Relaxed structures from a DFT study of the etch step (*Si)GeCl3 + HF(g) + H2O(g) → *SiH + GeCl3F(g) + H2O(g) (HF breaking the last Ge-Si back bond, with H2O as the proton's relay) on Si(111), with one H on each top Si atom

They can include metastable forms, forms that only their symmetry keeps from distorting, and reference structures, such as a clean host or a free molecule. Many lattices were held, and may come from another functional. Learned potentials proposed many of the starting structures, and made any amorphous part.

A slab (3 Cl, 1 F, 1 Ge, 20 H, 1 O and 54 Si atoms), relaxed in r2SCAN+rVV10 with the first 27 atoms held:
80
Lattice="11.531 0 0 -5.7655 9.9861 0 0 0 30" pbc="T T F"
H 1.922 1.11 6
H 5.765 1.11 6
H 9.609 1.11 6
H 0 4.438 6
H 3.844 4.438 6
H 7.687 4.438 6
H -1.922 7.767 6
H 1.922 7.767 6
H 5.766 7.767 6
Si 1.922 1.11 7.496
Si 5.765 1.11 7.496
Si 9.609 1.11 7.496
Si 0 4.438 7.496
Si 3.844 4.438 7.496
Si 7.687 4.438 7.496
Si -1.922 7.767 7.496
Si 1.922 7.767 7.496
Si 5.766 7.767 7.496
Si 0 0 8.28
Si 3.844 0 8.28
Si 7.687 0 8.28
Si -1.922 3.329 8.28
Si 1.922 3.329 8.28
Si 5.766 3.329 8.28
Si -3.844 6.657 8.28
Si 0 6.657 8.28
Si 3.844 6.657 8.28
Si 0.002 0 10.628
Si 3.839 0 10.624
Si 7.693 0.002 10.617
Si -1.92 3.33 10.628
Si 1.919 3.328 10.633
Si 5.766 3.33 10.635
Si -0.002 6.654 10.623
Si 3.847 6.656 10.635
Si 7.684 6.656 10.629
Si -0.001 2.217 11.423
Si 3.843 2.219 11.42
Si 7.691 2.216 11.408
Si -1.925 5.55 11.413
Si 1.922 5.547 11.42
Si 5.767 5.546 11.44
Si -3.843 8.872 11.413
Si 0.003 8.879 11.375
Si 3.844 8.877 11.41
Si -0.005 8.874 13.704
Si -0.001 2.218 13.776
Si 3.843 2.183 13.782
Si 7.693 2.219 13.753
Si -1.928 5.563 13.759
Si 1.888 5.565 13.782
Si 5.798 5.564 13.811
Si -3.834 8.865 13.759
Si 3.848 8.876 13.756
Si 1.91 1.086 14.535
Si 5.786 1.084 14.511
Si 9.607 1.105 14.525
Si -0.028 4.439 14.535
Si 3.838 4.437 14.454
Si 7.714 4.422 14.548
Si -1.901 7.779 14.527
Si 1.91 7.796 14.512
Si 5.769 7.793 14.549
H 1.917 1.037 16.024
H 5.79 1.015 16
H 9.598 1.101 16.02
H 7.763 4.37 16.031
H -0.066 4.469 16.023
H -1.814 7.829 16.009
H 1.852 7.831 16.001
H 5.755 7.856 16.033
Ge 3.788 4.407 16.861
F -3.667 6.723 17.091
Cl 2.093 3.429 17.756
Cl 5.494 3.396 17.771
Cl 3.775 6.385 17.778
H 7.454 6.492 17.936
H 6.555 5.13 19.129
O 6.728 6.076 19.243
H 5.847 6.468 19.173

A slab (3 Cl, 1 F, 1 Ge, 20 H, 1 O and 54 Si atoms), relaxed in r2SCAN+rVV10 with the first 27 atoms held:
80
Lattice="11.531 0 0 -5.7655 9.9861 0 0 0 30" pbc="T T F"
H 1.922 1.11 6
H 5.765 1.11 6
H 9.609 1.11 6
H 0 4.438 6
H 3.844 4.438 6
H 7.687 4.438 6
H -1.922 7.767 6
H 1.922 7.767 6
H 5.766 7.767 6
Si 1.922 1.11 7.496
Si 5.765 1.11 7.496
Si 9.609 1.11 7.496
Si 0 4.438 7.496
Si 3.844 4.438 7.496
Si 7.687 4.438 7.496
Si -1.922 7.767 7.496
Si 1.922 7.767 7.496
Si 5.766 7.767 7.496
Si 0 0 8.28
Si 3.844 0 8.28
Si 7.687 0 8.28
Si -1.922 3.329 8.28
Si 1.922 3.329 8.28
Si 5.766 3.329 8.28
Si -3.844 6.657 8.28
Si 0 6.657 8.28
Si 3.844 6.657 8.28
Si 0.002 0.001 10.627
Si 3.841 -0.001 10.624
Si 7.691 0.003 10.617
Si -1.92 3.33 10.628
Si 1.921 3.326 10.633
Si 5.767 3.332 10.635
Si -0.003 6.651 10.624
Si 3.847 6.657 10.635
Si 7.684 6.658 10.629
Si 0 2.218 11.421
Si 3.845 2.218 11.419
Si 7.69 2.217 11.408
Si -1.928 5.55 11.412
Si 1.924 5.546 11.42
Si 5.767 5.549 11.441
Si -3.842 8.875 11.414
Si 0.005 8.874 11.378
Si 3.843 8.88 11.406
Si -0.002 8.867 13.708
Si 3.848 8.88 13.749
Si -0.001 2.219 13.774
Si 3.847 2.183 13.781
Si 7.691 2.219 13.753
Si -1.931 5.563 13.759
Si 1.892 5.562 13.781
Si 5.797 5.571 13.813
Si -3.833 8.87 13.759
Si 1.912 1.092 14.537
Si 5.788 1.078 14.508
Si 9.606 1.106 14.524
Si -0.028 4.439 14.528
Si 3.843 4.434 14.453
Si 7.71 4.423 14.548
Si -1.903 7.779 14.528
Si 1.918 7.791 14.515
Si 5.768 7.803 14.547
H 5.796 0.998 15.995
H 1.92 1.055 16.027
H 9.595 1.108 16.019
H 7.754 4.364 16.033
H -0.068 4.467 16.017
H -1.819 7.826 16.011
H 1.879 7.817 16.007
H 5.746 7.89 16.027
Ge 3.81 4.416 16.858
F -3.764 6.76 17.046
Cl 5.439 3.259 17.754
Cl 2.056 3.558 17.772
Cl 4.024 6.353 17.79
H 7.507 6.37 17.889
H 6.4 5.044 18.989
O 7.094 5.679 19.23
H 7.818 5.143 19.569

A slab (3 Cl, 1 F, 1 Ge, 20 H, 1 O and 54 Si atoms), relaxed in r2SCAN+rVV10 with the first 27 atoms held:
80
Lattice="11.531 0 0 -5.7655 9.9861 0 0 0 30" pbc="T T F"
H 1.922 1.11 6
H 5.765 1.11 6
H 9.609 1.11 6
H 0 4.438 6
H 3.844 4.438 6
H 7.687 4.438 6
H -1.922 7.767 6
H 1.922 7.767 6
H 5.766 7.767 6
Si 1.922 1.11 7.496
Si 5.765 1.11 7.496
Si 9.609 1.11 7.496
Si 0 4.438 7.496
Si 3.844 4.438 7.496
Si 7.687 4.438 7.496
Si -1.922 7.767 7.496
Si 1.922 7.767 7.496
Si 5.766 7.767 7.496
Si 0 0 8.28
Si 3.844 0 8.28
Si 7.687 0 8.28
Si -1.922 3.329 8.28
Si 1.922 3.329 8.28
Si 5.766 3.329 8.28
Si -3.844 6.657 8.28
Si 0 6.657 8.28
Si 3.844 6.657 8.28
Si 3.842 0.003 10.628
Si 7.69 0 10.628
Si -1.919 3.326 10.617
Si 1.925 3.325 10.635
Si 5.763 3.327 10.634
Si 0.004 6.66 10.623
Si 3.845 6.658 10.634
Si 7.684 6.66 10.624
Si -5.763 9.985 10.628
Si -0.001 2.219 11.41
Si 3.845 2.216 11.443
Si 7.693 2.222 11.404
Si -1.921 5.547 11.378
Si 1.924 5.546 11.421
Si 5.766 5.546 11.424
Si -3.84 8.876 11.414
Si -0.002 8.879 11.404
Si 3.847 8.877 11.42
Si 7.695 2.222 13.746
Si -1.919 5.555 13.709
Si -0.016 8.882 13.749
Si 0.004 2.217 13.756
Si 3.841 2.184 13.813
Si 1.897 5.554 13.782
Si 5.793 5.56 13.786
Si -3.835 8.878 13.76
Si 3.854 8.881 13.773
Si 5.799 1.104 14.537
Si 9.612 1.117 14.522
Si -0.029 4.435 14.518
Si 3.846 4.437 14.475
Si 7.721 4.436 14.515
Si -1.922 7.75 14.519
Si 1.911 7.787 14.502
Si 5.781 7.782 14.54
Si 1.896 1.094 14.555
H 1.811 1.072 16.034
H 5.893 1.086 16.019
H 9.602 1.121 16.018
H -0.086 4.467 16.007
H 7.786 4.459 16.004
H -1.908 7.658 16.006
H 1.876 7.806 16
H 5.821 7.806 16.029
Ge 3.833 4.436 16.874
F 3.797 0.058 17.035
H 0.61 8.375 17.335
H -1.217 9.585 17.412
Cl 2.145 3.429 17.749
Cl 3.786 6.426 17.733
Cl 5.571 3.508 17.754
O 0.041 8.792 17.997
H 0.63 9.329 18.538

A slab (3 Cl, 1 F, 1 Ge, 20 H, 1 O and 54 Si atoms), relaxed in r2SCAN+rVV10 with the first 27 atoms held:
80
Lattice="11.531 0 0 -5.7655 9.9861 0 0 0 30" pbc="T T F"
H 1.922 1.11 6
H 5.765 1.11 6
H 9.609 1.11 6
H 0 4.438 6
H 3.844 4.438 6
H 7.687 4.438 6
H -1.922 7.767 6
H 1.922 7.767 6
H 5.766 7.767 6
Si 1.922 1.11 7.496
Si 5.765 1.11 7.496
Si 9.609 1.11 7.496
Si 0 4.438 7.496
Si 3.844 4.438 7.496
Si 7.687 4.438 7.496
Si -1.922 7.767 7.496
Si 1.922 7.767 7.496
Si 5.766 7.767 7.496
Si 0 0 8.28
Si 3.844 0 8.28
Si 7.687 0 8.28
Si -1.922 3.329 8.28
Si 1.922 3.329 8.28
Si 5.766 3.329 8.28
Si -3.844 6.657 8.28
Si 0 6.657 8.28
Si 3.844 6.657 8.28
Si -1.922 3.332 10.621
Si 1.922 3.327 10.629
Si 5.767 3.325 10.626
Si -3.839 6.663 10.628
Si 0.001 6.661 10.632
Si 3.844 6.661 10.629
Si -5.763 9.984 10.628
Si -1.923 9.978 10.627
Si 1.921 9.985 10.629
Si -0.004 2.22 11.402
Si 3.845 2.212 11.407
Si 7.692 2.22 11.406
Si -1.92 5.548 11.412
Si 1.926 5.546 11.418
Si 5.768 5.547 11.4
Si -3.843 8.878 11.43
Si 0 8.879 11.426
Si 3.845 8.879 11.419
Si -0.003 2.217 13.744
Si 7.691 2.219 13.749
Si 5.788 5.562 13.75
Si 3.843 2.186 13.759
Si -1.924 5.558 13.759
Si 1.901 5.56 13.78
Si -3.839 8.88 13.786
Si -0.011 8.886 13.779
Si 3.849 8.88 13.77
Si 3.853 4.429 14.425
Si 1.903 1.118 14.54
Si 5.784 1.119 14.544
Si 9.61 1.115 14.523
Si -0.014 4.427 14.526
Si 7.695 4.432 14.523
Si 1.92 7.785 14.529
Si 5.768 7.771 14.539
Si -1.921 7.764 14.553
H 9.612 1.124 16.017
H 1.848 1.169 16.026
H 5.827 1.152 16.03
H -0.019 4.417 16.021
H 7.684 4.439 16.017
H -1.917 7.717 16.042
H 5.771 7.745 16.03
H 1.91 7.794 16.022
Cl 3.969 4.295 16.568
F 3.88 0.068 17.239
H 3.384 0.68 17.787
Ge 2.417 5.856 18.214
Cl 3.902 7.471 18.401
O 2.47 1.632 18.66
H 2.795 2.491 18.981
H 2.086 1.202 19.431
Cl 3.175 4.539 19.882

A slab (3 Cl, 1 F, 1 Ge, 20 H, 1 O and 54 Si atoms), relaxed in r2SCAN+rVV10 with the first 27 atoms held:
80
Lattice="11.531 0 0 -5.7655 9.9861 0 0 0 27.5" pbc="T T F"
H 1.922 1.11 6
H 5.765 1.11 6
H 9.609 1.11 6
H 0 4.438 6
H 3.844 4.438 6
H 7.687 4.438 6
H -1.922 7.767 6
H 1.922 7.767 6
H 5.766 7.767 6
Si 1.922 1.11 7.496
Si 5.765 1.11 7.496
Si 9.609 1.11 7.496
Si 0 4.438 7.496
Si 3.844 4.438 7.496
Si 7.687 4.438 7.496
Si -1.922 7.767 7.496
Si 1.922 7.767 7.496
Si 5.766 7.767 7.496
Si 0 0 8.28
Si 3.844 0 8.28
Si 7.687 0 8.28
Si -1.922 3.329 8.28
Si 1.922 3.329 8.28
Si 5.766 3.329 8.28
Si -3.844 6.657 8.28
Si 0 6.657 8.28
Si 3.844 6.657 8.28
Si 3.84 0.008 10.627
Si 7.69 0.006 10.624
Si 1.927 3.328 10.637
Si 5.765 3.329 10.643
Si 9.604 3.324 10.624
Si 0.011 6.65 10.613
Si 3.847 6.652 10.637
Si 7.678 6.655 10.627
Si -5.763 9.985 10.62
Si 0 2.216 11.4
Si 7.686 2.22 11.437
Si 1.927 5.544 11.436
Si -1.917 5.552 11.368
Si -3.842 8.875 11.403
Si -0.001 8.87 11.367
Si 3.847 8.877 11.4
Si 3.846 2.223 11.453
Si 5.762 5.542 11.455
Si -0.004 2.219 13.742
Si -1.918 5.557 13.692
Si -3.839 8.874 13.747
Si -0.006 8.868 13.691
Si 3.847 8.883 13.742
Si 3.844 2.199 13.832
Si 7.685 2.226 13.799
Si 1.9 5.561 13.804
Si 5.787 5.556 13.832
Si 1.896 1.095 14.532
Si 5.778 1.059 14.531
Si 9.615 1.108 14.518
Si -0.036 4.431 14.506
Si 3.832 4.446 14.548
Si 7.74 4.458 14.543
Si -1.91 7.761 14.488
Si 1.914 7.804 14.501
Si 5.767 7.794 14.534
H 5.779 0.833 16.005
H 1.849 1.063 16.022
H 9.639 1.093 16.014
H -0.129 4.4 15.992
H 7.93 4.569 16.013
H -1.888 7.748 15.983
H 1.891 7.9 15.987
H 5.773 7.854 16.025
F 5.932 3.247 16.423
Ge 3.675 4.555 16.985
H 6.253 2.832 17.262
Cl 1.873 5.577 17.656
Cl 3.412 2.652 18.049
Cl 5.191 5.651 18.067
H 6.869 1.296 18.46
O 6.577 2.21 18.556
H 5.69 2.167 18.946

A slab (3 Cl, 1 F, 1 Ge, 20 H, 1 O and 54 Si atoms), relaxed in r2SCAN+rVV10 with the first 27 atoms held:
80
Lattice="11.531 0 0 -5.7655 9.9861 0 0 0 27.5" pbc="T T F"
H 1.922 1.11 6
H 5.765 1.11 6
H 9.609 1.11 6
H 0 4.438 6
H 3.844 4.438 6
H 7.687 4.438 6
H -1.922 7.767 6
H 1.922 7.767 6
H 5.766 7.767 6
Si 1.922 1.11 7.496
Si 5.765 1.11 7.496
Si 9.609 1.11 7.496
Si 0 4.438 7.496
Si 3.844 4.438 7.496
Si 7.687 4.438 7.496
Si -1.922 7.767 7.496
Si 1.922 7.767 7.496
Si 5.766 7.767 7.496
Si 0 0 8.28
Si 3.844 0 8.28
Si 7.687 0 8.28
Si -1.922 3.329 8.28
Si 1.922 3.329 8.28
Si 5.766 3.329 8.28
Si -3.844 6.657 8.28
Si 0 6.657 8.28
Si 3.844 6.657 8.28
Si 0 0.001 10.626
Si 7.688 0.001 10.628
Si -1.921 3.329 10.629
Si 1.922 3.329 10.628
Si 5.767 3.331 10.628
Si -3.844 6.658 10.628
Si 0 6.656 10.628
Si 3.844 6.658 10.629
Si -1.921 9.985 10.624
Si 0.001 2.219 11.414
Si 3.846 2.216 11.406
Si 7.688 2.22 11.414
Si -1.922 5.547 11.415
Si 1.923 5.547 11.415
Si 5.767 5.549 11.416
Si -3.842 8.878 11.407
Si 0.001 8.876 11.409
Si 3.844 8.877 11.412
Si 0.002 2.22 13.766
Si 3.844 2.217 13.753
Si 7.691 2.221 13.766
Si -1.922 5.548 13.768
Si 1.923 5.547 13.767
Si 5.765 5.554 13.768
Si -3.84 8.88 13.754
Si 0.002 8.872 13.759
Si 3.845 8.878 13.762
Si 1.926 1.11 14.522
Si 5.767 1.106 14.512
Si 9.612 1.109 14.526
Si 0.001 4.439 14.527
Si 3.846 4.432 14.512
Si 7.685 4.441 14.528
Si -1.922 7.769 14.524
Si 1.925 7.768 14.523
Si 5.771 7.777 14.521
H 1.935 1.107 16.017
H 5.77 1.095 16.011
H 9.61 1.106 16.023
H -0.006 4.436 16.023
H 3.843 4.395 16.001
H 7.682 4.437 16.026
H -1.923 7.773 16.02
H 1.917 7.776 16.018
H 5.785 7.803 16.012
H 5.576 3.723 17.663
F 5.281 5.875 17.722
H 5.19 2.263 17.878
O 5.067 3.145 18.241
Cl 2.246 5.377 18.292
Cl 3.859 8.417 18.627
Ge 4.042 6.324 18.834
Cl 4.688 5.793 20.757

A slab (3 Cl, 1 F, 1 Ge, 20 H, 1 O and 54 Si atoms), relaxed in r2SCAN+rVV10 with the first 27 atoms held:
80
Lattice="11.531 0 0 -5.7655 9.9861 0 0 0 27.5" pbc="T T F"
H 1.922 1.11 6
H 5.765 1.11 6
H 9.609 1.11 6
H 0 4.438 6
H 3.844 4.438 6
H 7.687 4.438 6
H -1.922 7.767 6
H 1.922 7.767 6
H 5.766 7.767 6
Si 1.922 1.11 7.496
Si 5.765 1.11 7.496
Si 9.609 1.11 7.496
Si 0 4.438 7.496
Si 3.844 4.438 7.496
Si 7.687 4.438 7.496
Si -1.922 7.767 7.496
Si 1.922 7.767 7.496
Si 5.766 7.767 7.496
Si 0 0 8.28
Si 3.844 0 8.28
Si 7.687 0 8.28
Si -1.922 3.329 8.28
Si 1.922 3.329 8.28
Si 5.766 3.329 8.28
Si -3.844 6.657 8.28
Si 0 6.657 8.28
Si 3.844 6.657 8.28
Si 0 0.003 10.624
Si 3.849 0 10.626
Si 1.922 3.327 10.632
Si 5.768 3.327 10.633
Si 9.609 3.323 10.625
Si 0.004 6.661 10.627
Si 3.844 6.659 10.632
Si 7.686 6.658 10.622
Si 1.919 9.985 10.63
Si 0.001 2.219 11.421
Si 3.845 2.219 11.42
Si 7.69 2.217 11.42
Si -1.921 5.546 11.386
Si 1.924 5.545 11.421
Si 5.766 5.546 11.419
Si -3.842 8.878 11.393
Si 0 8.875 11.426
Si 3.846 8.88 11.412
Si -1.929 5.556 13.72
Si -3.834 8.873 13.73
Si 0.002 2.213 13.775
Si 3.852 2.186 13.781
Si 7.686 2.213 13.771
Si 1.901 5.565 13.784
Si 5.795 5.564 13.78
Si -0.008 8.871 13.778
Si 3.848 8.878 13.761
Si 1.918 1.088 14.531
Si 9.609 1.106 14.534
Si -0.028 4.441 14.511
Si 3.85 4.436 14.46
Si 7.713 4.433 14.525
Si -1.932 7.757 14.522
Si 1.925 7.786 14.534
Si 5.781 7.79 14.523
Si 5.781 1.094 14.553
H 1.922 1.03 16.021
H 5.78 1.085 16.036
H 9.61 1.101 16.029
H -0.098 4.468 16.003
H 7.76 4.468 16.015
H -1.99 7.715 16.01
H 1.941 7.792 16.018
H 5.828 7.819 16.012
Ge 3.864 4.42 16.865
F -0.08 8.871 17.298
Cl 2.098 3.507 17.729
H 0.141 8.012 17.665
Cl 5.525 3.413 17.779
H 0.27 5.807 17.811
Cl 3.885 6.402 17.775
H 1.533 6.514 18.306
O 0.571 6.609 18.254

A slab (3 Cl, 1 F, 1 Ge, 20 H, 1 O and 54 Si atoms), relaxed in r2SCAN+rVV10 with the first 27 atoms held:
80
Lattice="11.531 0 0 -5.7655 9.9861 0 0 0 27.5" pbc="T T F"
H 1.922 1.11 6
H 5.765 1.11 6
H 9.609 1.11 6
H 0 4.438 6
H 3.844 4.438 6
H 7.687 4.438 6
H -1.922 7.767 6
H 1.922 7.767 6
H 5.766 7.767 6
Si 1.922 1.11 7.496
Si 5.765 1.11 7.496
Si 9.609 1.11 7.496
Si 0 4.438 7.496
Si 3.844 4.438 7.496
Si 7.687 4.438 7.496
Si -1.922 7.767 7.496
Si 1.922 7.767 7.496
Si 5.766 7.767 7.496
Si 0 0 8.28
Si 3.844 0 8.28
Si 7.687 0 8.28
Si -1.922 3.329 8.28
Si 1.922 3.329 8.28
Si 5.766 3.329 8.28
Si -3.844 6.657 8.28
Si 0 6.657 8.28
Si 3.844 6.657 8.28
Si -0.002 0.003 10.625
Si 3.847 0.001 10.621
Si -1.922 3.33 10.63
Si 1.921 3.327 10.633
Si 5.768 3.327 10.633
Si -3.841 6.655 10.625
Si -0.001 6.65 10.626
Si 3.842 6.659 10.632
Si 1.926 9.985 10.625
Si -0.001 2.218 11.42
Si 3.846 2.219 11.419
Si 7.69 2.215 11.417
Si -1.923 5.548 11.422
Si 1.924 5.545 11.423
Si 5.765 5.549 11.416
Si -3.841 8.878 11.388
Si 0.003 8.871 11.391
Si 3.846 8.876 11.421
Si -3.828 8.878 13.722
Si -0.004 8.867 13.728
Si -0.001 2.223 13.773
Si 3.847 2.184 13.779
Si 7.69 2.214 13.767
Si -1.924 5.557 13.772
Si 1.891 5.557 13.786
Si 5.794 5.561 13.776
Si 3.845 8.878 13.775
Si 1.91 1.091 14.526
Si 5.782 1.081 14.523
Si 9.612 1.11 14.536
Si 3.846 4.435 14.455
Si 7.702 4.428 14.533
Si -1.92 7.778 14.521
Si 1.913 7.782 14.531
Si 5.79 7.791 14.514
Si -0.023 4.434 14.552
H 1.918 1.035 16.017
H 5.78 1.018 16.012
H 9.608 1.11 16.03
H -0.042 4.446 16.037
H 7.698 4.428 16.018
H -1.923 7.836 16.009
H 1.865 7.804 16.022
H 5.857 7.835 16.003
Ge 3.866 4.409 16.859
F -2.023 5.591 17.377
Cl 5.561 3.398 17.749
H -2.844 5.943 17.72
Cl 4.008 6.403 17.736
Cl 2.141 3.528 17.79
H 6.5 6.396 17.934
O 7.355 6.562 18.356
H 7.239 6.253 19.261

A slab (3 Cl, 1 F, 1 Ge, 20 H, 1 O and 54 Si atoms), relaxed in r2SCAN+rVV10 with the first 27 atoms held:
80
Lattice="11.531 0 0 -5.7655 9.9861 0 0 0 27.5" pbc="T T F"
H 1.922 1.11 6
H 5.765 1.11 6
H 9.609 1.11 6
H 0 4.438 6
H 3.844 4.438 6
H 7.687 4.438 6
H -1.922 7.767 6
H 1.922 7.767 6
H 5.766 7.767 6
Si 1.922 1.11 7.496
Si 5.765 1.11 7.496
Si 9.609 1.11 7.496
Si 0 4.438 7.496
Si 3.844 4.438 7.496
Si 7.687 4.438 7.496
Si -1.922 7.767 7.496
Si 1.922 7.767 7.496
Si 5.766 7.767 7.496
Si 0 0 8.28
Si 3.844 0 8.28
Si 7.687 0 8.28
Si -1.922 3.329 8.28
Si 1.922 3.329 8.28
Si 5.766 3.329 8.28
Si -3.844 6.657 8.28
Si 0 6.657 8.28
Si 3.844 6.657 8.28
Si 0.002 0 10.627
Si 3.84 0 10.624
Si 7.691 0 10.619
Si -1.921 3.329 10.628
Si 1.92 3.328 10.632
Si 5.767 3.331 10.634
Si -0.001 6.654 10.624
Si 3.848 6.656 10.634
Si 7.686 6.655 10.628
Si -0.001 2.218 11.419
Si 3.845 2.22 11.417
Si 7.69 2.215 11.407
Si -1.923 5.549 11.412
Si 1.924 5.547 11.42
Si 5.768 5.547 11.438
Si -3.843 8.872 11.41
Si 0.002 8.878 11.382
Si 3.845 8.877 11.409
Si -0.008 8.875 13.713
Si 0 2.217 13.772
Si 3.844 2.186 13.778
Si 7.691 2.218 13.752
Si -1.925 5.558 13.758
Si 1.891 5.566 13.782
Si 5.801 5.561 13.81
Si -3.834 8.864 13.756
Si 3.847 8.875 13.756
Si 1.911 1.086 14.526
Si 5.784 1.089 14.517
Si 9.607 1.105 14.522
Si -0.023 4.436 14.535
Si 3.841 4.437 14.454
Si 7.718 4.419 14.547
Si -1.905 7.774 14.526
Si 1.909 7.795 14.514
Si 5.768 7.791 14.547
H 1.919 1.046 16.014
H 5.786 1.038 16.007
H 9.599 1.103 16.017
H 7.774 4.367 16.029
H -0.055 4.46 16.025
H -1.835 7.817 16.011
H 1.854 7.833 16.003
H 5.755 7.851 16.032
Ge 3.816 4.403 16.859
F -3.691 6.648 17.138
Cl 2.155 3.371 17.765
Cl 5.566 3.529 17.777
Cl 3.725 6.391 17.772
H 7.404 6.525 17.988
H 5.719 6.13 19.081
O 6.631 6.336 19.339
H 6.575 7.154 19.845

A slab (3 Cl, 1 F, 1 Ge, 20 H, 1 O and 54 Si atoms), relaxed in r2SCAN+rVV10 with the first 27 atoms held:
80
Lattice="11.531 0 0 -5.7655 9.9861 0 0 0 27.5" pbc="T T F"
H 1.922 1.11 6
H 5.765 1.11 6
H 9.609 1.11 6
H 0 4.438 6
H 3.844 4.438 6
H 7.687 4.438 6
H -1.922 7.767 6
H 1.922 7.767 6
H 5.766 7.767 6
Si 1.922 1.11 7.496
Si 5.765 1.11 7.496
Si 9.609 1.11 7.496
Si 0 4.438 7.496
Si 3.844 4.438 7.496
Si 7.687 4.438 7.496
Si -1.922 7.767 7.496
Si 1.922 7.767 7.496
Si 5.766 7.767 7.496
Si 0 0 8.28
Si 3.844 0 8.28
Si 7.687 0 8.28
Si -1.922 3.329 8.28
Si 1.922 3.329 8.28
Si 5.766 3.329 8.28
Si -3.844 6.657 8.28
Si 0 6.657 8.28
Si 3.844 6.657 8.28
Si 0.001 -0.001 10.62
Si 3.844 0.002 10.627
Si 7.687 0.006 10.626
Si 1.923 3.33 10.63
Si 5.77 3.326 10.637
Si 9.604 3.326 10.626
Si 0.001 6.657 10.626
Si 3.844 6.656 10.63
Si 7.686 6.656 10.627
Si -0.001 2.219 11.398
Si 3.845 2.222 11.425
Si 7.69 2.217 11.438
Si -1.921 5.547 11.401
Si 1.924 5.547 11.426
Si 5.764 5.545 11.425
Si -3.842 8.875 11.404
Si 0.001 8.877 11.401
Si 3.844 8.878 11.397
Si -0.007 2.214 13.737
Si -1.925 5.551 13.744
Si -3.839 8.873 13.749
Si -0.005 8.879 13.744
Si 3.845 8.885 13.737
Si 3.847 2.186 13.789
Si 7.698 2.213 13.798
Si 1.892 5.566 13.792
Si 5.796 5.561 13.789
Si 1.899 1.1 14.52
Si 5.781 1.093 14.547
Si 9.627 1.099 14.536
Si -0.024 4.421 14.522
Si 3.843 4.439 14.465
Si 7.711 4.433 14.547
Si -1.918 7.765 14.516
Si 1.924 7.798 14.522
Si 5.762 7.791 14.52
H 5.763 1.041 16.033
H 1.859 1.078 16.01
H 9.691 1.062 16.022
H -0.064 4.396 16.012
H 7.749 4.473 16.033
H -1.917 7.764 16.011
H 1.925 7.846 16.011
H 5.759 7.836 16.011
Ge 3.81 4.462 16.891
F 7.858 2.115 17.287
Cl 3.772 2.488 17.824
Cl 5.516 5.435 17.825
Cl 2.117 5.451 17.782
H 7.422 2.321 18.123
H 5.717 2.549 19.182
O 6.644 2.701 19.423
H 6.703 3.662 19.493
